Formula & Symmetry & Case & Functional & Work function [eV] \\
\hline
Y3Sb (100) & P42/n, #86 & - & DFT (r2SCAN) & 2.93 \\
Ba2NiSn6 & P-3m1 & (21-30) surface, no spin & DFT (r2SCAN) & 3.27 \\
ScZr5N6 (131) & C2/m, #12 & - & DFT (r2SCAN) & 2.02 \\
Ni2B (112) & I4/mcm, #140 & no spin & DFT-PBEsol & 4.99 \\